DFT results

rhombohedral BiCl12K4P (R-3m, #166) by PW91 -> harmonic average of the effective mass of holes over crystal directions 2.025 m₀
H4SnN2F2 (C2/m) by rev-vdW-DF2 (remark: doubtful) -> harmonic average of the effective mass of holes over crystal directions 1.027 m₀
tetragonal O9SnSr3Ti2 (P4/mmm, #123) by GGA-PBEsol -> harmonic average of the effective mass of holes over crystal directions 1.119 m₀
orthorhombic BiCuO2 (Immm, #71) by vdW-DF-C09 -> harmonic average of the effective mass of holes over crystal directions 1.353 m₀
orthorhombic F3La (Pnma, #62), under uniaxial strain of +0.5% in the [100] direction by GGA-PBEsol (remark: doubtful: the result may have an error that comes from the set-up or the analysis) -> harmonic average of the effective mass of holes over crystal directions 7.468 m₀
tetragonal AlLa2O6Sc (I4/m, #87), under uniaxial strain of +1% in the [100] direction by GGA-PBEsol -> harmonic average of the effective mass of holes over crystal directions 0.965 m₀, energy relative to the unstrained structure 0.801 meV atom⁻¹, uniaxial tensile stress (negative in compression) 2.364 GPa
MgLa2O4 (I4/mmm), +1.6% biaxial strain in the (001) plane, other dimensions held by GGA-PBE (remark: doubtful) -> harmonic average of the effective mass of holes over crystal directions 1.957 m₀
triclinic K2Li8NbO10Ta (P1, #1), -0.8% biaxial strain parallel to (010) by optB88-vdW -> harmonic average of the effective mass of holes over crystal directions 2.158 m₀
tetragonal Al3La2O9Y (P4/mmm, #123), +0.75% biaxial strain parallel to (001) by GGA-PBE (remark: doubtful) -> harmonic average of the effective mass of holes over crystal directions 0.936 m₀
monoclinic ordered WS1.25Se0.75 (Pm, #6), -1% biaxial strain parallel to (001) by r2SCAN meta-GGA -> harmonic average of the effective mass of holes over crystal directions 0.713 m₀
rhombohedral Mg2S4SeZn3 (R3m, #160), under uniaxial strain of +4.5% in the [11-20] direction by GGA-PBE -> harmonic average of the effective mass of holes over crystal directions 0.629 m₀, energy relative to the unstrained structure 8.651 meV atom⁻¹, uniaxial tensile stress (negative in compression) 2.800 GPa
hexagonal ordered W0.5Mo0.5Te2 (P-6m2, #187) by SCAN -> harmonic average of the effective mass of holes over crystal directions 0.521 m₀
Ba2ZrTiO6 (Fm-3m) by GGA-PBEsol (remark: doubtful) -> harmonic average of the effective mass of holes over crystal directions 1.139 m₀
rhombohedral CdPb3SSe3 (R3m, #160), -1% biaxial strain parallel to (0001) by GGA-PBEsol -> harmonic average of the effective mass of holes over crystal directions 0.206 m₀, energy relative to the unstrained structure 1.386 meV atom⁻¹, mean biaxial stress (tension positive) -0.816 GPa
alpha-MoO3 by DFT-LDA -> harmonic average of the effective mass of holes over crystal directions 1.569 m₀
rhombohedral ordered RuGe0.25Si0.75 (R3, #146) by r2SCAN meta-GGA (remark: doubtful: the gap is so narrow that the bands may be inverted) -> harmonic average of the effective mass of holes over crystal directions 1.301 m₀
tetragonal BiLiSe2 (P4mm, #99) by DFT-LDA (remark: doubtful: the gap is so narrow that the bands may be inverted) -> harmonic average of the effective mass of holes over crystal directions 0.256 m₀
rock-salt SSr (Fm-3m, #225), under uniaxial strain of +3% in the [001] direction by WC -> harmonic average of the effective mass of holes over crystal directions 0.500 m₀, energy relative to the unstrained structure 8.392 meV atom⁻¹, uniaxial tensile stress (negative in compression) 3.146 GPa
tetragonal BrClF2Pb2 (P4mm, #99), under uniaxial strain of -1.5% in the [100] direction by GGA-PBE (remark: doubtful) -> harmonic average of the effective mass of holes over crystal directions 1.446 m₀
orthorhombic Cd3SeTe2 (Imm2, #44), +0.75% biaxial strain parallel to (010) by GGA-PBEsol -> harmonic average of the effective mass of holes over crystal directions 0.139 m₀, energy relative to the unstrained structure 0.701 meV atom⁻¹, mean biaxial stress (tension positive) 0.538 GPa
BaSr2Zr3O9 (P-3m1) by GGA-PBEsol (remark: doubtful) -> harmonic average of the effective mass of holes over crystal directions 1.230 m₀
monoclinic GaLu3O6 (Cm, #8) by r2SCAN meta-GGA (remark: doubtful) -> harmonic average of the effective mass of holes over crystal directions 1.206 m₀
trigonal ordered Al0.5Ga0.5N (P3m1, #156) by GGA-PBE -> harmonic average of the effective mass of holes over crystal directions 0.664 m₀
monoclinic GeN4Si2 (Pm, #6), +2.4% biaxial strain parallel to (001) by GGA-PBEsol -> harmonic average of the effective mass of holes over crystal directions 1.093 m₀, energy relative to the unstrained structure 15.54 meV atom⁻¹, mean biaxial stress (tension positive) 9.282 GPa
hexagonal O4SiTi (P6_3mc, #186) by MS2 (remark: doubtful) -> harmonic average of the effective mass of holes over crystal directions 1.800 m₀
tetragonal ordered Sc0.5In0.5N (P4/mmm, #123) by GGA-PBEsol -> harmonic average of the effective mass of holes over crystal directions 0.508 m₀, Hill-averaged shear modulus GH 121.1 GPa, Hill Young's modulus EH 300.8 GPa, elastic stiffness c11 383.3 GPa, elastic stiffness c12 82.34 GPa
GaAl7P8 (Pm), -2% uniaxial strain along [010] by DFT-LDA -> harmonic average of the effective mass of holes over crystal directions 0.398 m₀
tetragonal LaLiO7V2 (I-4m2, #119), under uniaxial strain of +3% in the [110] direction by GGA-PBEsol (remark: doubtful: the gap is so narrow that the bands may be inverted) -> harmonic average of the effective mass of holes over crystal directions 1.432 m₀
monoclinic Al3As2BiO12 (C2, #5) by GGA-PBEsol (remark: doubtful) -> harmonic average of the effective mass of holes over crystal directions 6.583 m₀
monoclinic ordered AlAs0.6Sb0.4 (C2, #5) by PBE+D3 -> harmonic average of the effective mass of holes over crystal directions 0.235 m₀
tetragonal HfO4Si (P-42_1m, #113), under 2.5 GPa by GLLB-SC -> harmonic average of the effective mass of holes over crystal directions 2.245 m₀
orthorhombic AsMg3P (Pmm2, #25) by GGA-PBE (remark: doubtful) -> harmonic average of the effective mass of holes over crystal directions 0.351 m₀